Simulation summary

## ZrPdAs (space group P-62m), nonmagnetic calculation
DFT-r2SCAN results
shear modulus: 57 GPa
Young's modulus: 151 GPa